When the Mg-Pt-In compound MgPtIn4 [I4/mcm, #140] is calculated with r²SCAN, the enthalpy of formation is -0.37 eV atom⁻¹.
When the Sc-Ru-Pd compound Sc6RuPd5 [Cmmm, #65] is calculated with r²SCAN, the enthalpy of formation is -0.88 eV atom⁻¹.
We ran r²SCAN+rVV10 on ZrGeF6 [Cmme, #67] and found that its enthalpy of formation is -3.35 eV atom⁻¹.
When the Y-Au-Ga compound Y3Au2Ga7 [Cmmm, #65] is calculated with r²SCAN, the enthalpy of formation is -0.65 eV atom⁻¹.
We ran r²SCAN on Y3MgCuAu2In2 [Amm2, #38] and found that its enthalpy of formation is -0.72 eV atom⁻¹.
We ran r²SCAN on Na2LiP [P63/mmc] and found that its enthalpy of formation is -0.58 eV atom⁻¹.
We ran r²SCAN on the Ni-Cu-Zn compound Ni2CuZn3 [P4/mmm, #123] and found that its enthalpy of formation is -0.20 eV atom⁻¹.
When Pd3PtGe4 [Pm] is calculated with r²SCAN, the enthalpy of formation is -0.44 eV atom⁻¹.
When BaLa(BO3)2 [C2/c, #15] is calculated with r²SCAN, the enthalpy of formation is -2.92 eV atom⁻¹.
We ran r²SCAN on the Yb-Cd-Pb compound YbCdPb [P-62m, #189] and found that its enthalpy of formation is -0.47 eV atom⁻¹.
We ran r²SCAN on the Ti-Ni-Al compound TiNi6Al [P4/mmm, #123] and found that its enthalpy of formation is -0.45 eV atom⁻¹.
When lithium terbium sulfide (LiTbS2) [R-3m, #166] is calculated with r²SCAN, the enthalpy of formation is -2.12 eV atom⁻¹.